Simulation summary

Calculations on the dissociation of TaOI⁻ into TaI and O⁻ in the gas phase with ωB97M-V//ωB97X-D3(BJ) (remark: not checked against measurements; a ground state's spin is unsure) yield an E_diss at 0 K of 8.77 eV.
With HSE06+rVV10 on r2SCAN+rVV10 geometries, we obtain for one Ti atom on free-standing monolayer GaS with one S vacancy in the upper face (where it lands from above, in a periodic sheet of 63 atoms) an absolute HOMO level on the vacuum scale, atom side of -5.28 eV and a lowest unoccupied level relative to vacuum on the atom side of -3.74 eV.
With r2SCAN molecular dynamics, we obtain for a recoiling N atom in Si3N4 (β-Si3N4 structure, on a threefold axis, bonded to 3 Si, 182-atom cell at 0 K, kicked along [0.03 -0.27 0.24 1], 41° from pointing at a bonded neighbour, on a line that passes 0.9 Å from the N atom 2.7 Å ahead, one trajectory after a recoil of 17.2 eV) a PE at 2.99 fs, referenced to the perfect lattice of 3.20 eV, a PE at 3.8 fs, referenced to the perfect lattice of 4.83 eV, a PE at 5.6 fs, referenced to the perfect lattice of 7.29 eV, a PE at 7.67 fs, referenced to the perfect lattice of 7.55 eV, a PE at 12.47 fs, referenced to the perfect lattice of 10.52 eV and a PE at 17.65 fs, referenced to the perfect lattice of 11.71 eV.
With transition-state theory on rev-vdW-DF2//r2SCAN+rVV10 (no better than guessing on published processes), we obtain for the initial uptake of bis(2,4-dimethylpentadienyl)ruthenium with no inhibitor on Si(100)-(2×1):H with one H per dimer atom versus amorphous SiO2 with 4.1 OH nm⁻² (precursor partial pressure 10 Pa) (remark: this method missed its lab check on sticking probabilities; first steps on ideal surfaces, not a film's selectivity; one patch of a glass that a learned potential made; the slab has a lower form; this approach missed its lab check on selectivity; uptake on H-terminated Si may be too low; uptake on SiO2 is rough) a log₁₀[r_uptake(H-terminated Si)/r_uptake(SiO2)] at 150 °C of -7.8, a log₁₀[r_uptake(H-terminated Si)/r_uptake(SiO2)] at 250 °C of -7.1 and a log₁₀[r_uptake(H-terminated Si)/r_uptake(SiO2)] at 350 °C of -6.3.
Calculations on tricarbonyl(cycloheptatriene)molybdenum adsorbed on Si(100) (2×1) reconstructed surface with every dimer atom capped by one H (1.18 nm² supercell) with transition-state theory on r2SCAN+rVV10 (remark: not checked against measurements) yield a log10(k_des/s⁻¹) for molecular desorption at 150 °C of 12.4.
With HSE06 ΔSCF on r2SCAN geometries, we obtain for hydrogen at an interstitial site (H_i) in rutile SnO2 [P42/mnm] (charge +1, atom: O with 1 H at 0.99 Å and 3 Sn at 2.19 to 2.21 Å, 1.0 Å from the defect) (remark: such values missed their lab check) an O 1s core-electron binding energy shift (ΔCEBE) relative to the pristine lattice of 2.60 eV.
With PW6B95-D3(BJ)//ωB97X-D3(BJ), we obtain for the reactant complex of the gas-phase ligand exchange Ir(MeCp)(cod) + AlH3 → IrH(cod) + AlH2(MeCp) (singlet; cod: 1,5-cyclooctadiene) (remark: not checked against measurements) a 298 K enthalpy referenced to the isolated reactants of -77.3 kJ mol⁻¹.
Calculations on the intermediate in the aqueous cleavage of the Si-O bond of Si(OSiH3)2(OH)-OSiH3 (a cluster model of SiO2) by F⁻ with NH4⁺ (3 further explicit waters, etchant at 1 mol/L, its parts already together, associative path; at this point: adduct) with ωB97M-V/SMD//B3LYP-D4 yield a Si(central)–O(leaving) Wiberg index of 0.52, a q_IAO(central Si) of 1.89 e, an IAO charge on the leaving O of -1.01 e and a Wiberg bond order (WBO) of the new silicon–fluorine bond of 0.48.
With transition-state theory on r2SCAN+rVV10, we obtain for TiCl4 adsorbed on a full inhibitor layer of butanethiol (bound by BuSH + OH* → C4H9S* + H2O; 2.7 per nm²), less one molecule per cell, on a-TiO2 slab with 4.1 surface OH per nm² (A = 1.46 nm², P = 10 Pa) (remark: not checked against measurements; one patch of a glass that a learned potential made; with estimated vibrations) a base-10 logarithm of the equilibrium fractional coverage of the intact adsorbate at 250 °C, without reactions of 0.0.
With optB86b-vdW, we obtain for a 5-layer stack of BN in Ab Ca Ab Ba Ab stacking (bottom-up stacking notation, uppercase anions) (remark: not checked against measurements) an interlayer distance between the facing atomic planes of layers 1 and 2 from the bottom of 3.255 Å, an interlayer distance between the facing atomic planes of layers 2 and 3 from the bottom of 3.248 Å, an interlayer distance between the facing atomic planes of layers 3 and 4 from the bottom of 3.263 Å and an interlayer distance between the facing atomic planes of layers 4 and 5 from the bottom of 3.270 Å.
With r2SCAN, we obtain for a free-standing 0.55 nm diameter [10-10] nanowire of Os [P63/mmc] (8 atoms per repeat, 300 K, current along the wire) (remark: not checked against measurements; magnetic here, unlike the bulk, perhaps spuriously; functionals differ widely on its moments; its moments gain little, and may vanish with more k-points; a lower magnetic state may have been missed) a ballistic conductance G_b with E_F shifted by -0.2 eV of 3.52 G₀, a ballistic conductance G_b with E_F shifted by -0.1 eV of 4.10 G₀, a ballistic conductance G_b with E_F shifted by +0.1 eV of 4.83 G₀ and a ballistic conductance G_b with E_F shifted by +0.2 eV of 4.41 G₀.
With r2SCAN+rVV10//rev-vdW-DF2, we obtain for an adlayer of tmeda on Co(0001) (1.33 nm² cell, tmeda: tetramethylethylenediamine) (remark: not checked against measurements) a mean energy of adsorption per adsorbed species at 0.8 nm⁻² (more negative = stronger binding, zero = unbound) of -1.86 eV, a mean energy of adsorption per adsorbed species at 1.5 nm⁻² (more negative = stronger binding, zero = unbound) of -1.58 eV, a mean energy of adsorption per adsorbed species at 2.3 nm⁻² (more negative = stronger binding, zero = unbound) of -1.30 eV and a mean energy of adsorption per adsorbed species at 3.0 nm⁻² (more negative = stronger binding, zero = unbound) of -1.10 eV.
With LAK on r2SCAN geometries, we obtain for an O atom (bonded to 2 In, 1 Ga and 1 Zn; 3.31 Å from the defect) at an O vacancy (charge 0; the missing O was bonded to 1 In and 3 Zn; nearest metals In at 1.5 Å, Zn at 1.5 Å, Zn at 2.4 Å, Zn at 2.9 Å and In at 3.5 Å) in non-crystalline In–Ga–Zn oxide with [In]:[Ga]:[Zn] = 5:1:6 (remark: such values missed their lab check; a learned potential made the glass; it may ionize in a larger cell) a C_Q (e²qQ/h) of ¹⁷O of -1.42 MHz.
With RPBE//rev-vdW-DF2, we obtain for adsorbed CH2CHCH2 on Si-terminated CoSi2(111) (remark: the same calculation in rev-vdW-DF2 missed its lab check) an energy of formation from CH4(g) and H2(g) of 3.50 eV.
With LAK on r2SCAN geometries, we obtain for an O atom (bonded to 1 Ga and 2 Zn; 3.81 Å from the defect) at interstitial H (charge +1; as a hydroxyl; nearest metals Zn at 2.4 Å, Zn at 2.4 Å, Zn at 2.6 Å, Zn at 2.8 Å and Zn at 2.8 Å) in amorphous GaZnO_x (Ga/Zn = 1/5) (remark: such values missed their lab check; a learned potential made the glass; includes a lasting rearrangement of the glass) a C_Q (e²qQ/h) of ¹⁷O of 4.10 MHz.
Calculations on diffusion of O atoms along the Σ5 (310) symmetric tilt grain boundary ([001] tilt axis) in bcc Mo with RPBE (remark: the same calculation in r2SCAN missed its lab check) yield a diffusion activation energy along [001], including any defect formation of 0.71 eV and a diffusion activation energy along [1-30], including any defect formation of 0.85 eV.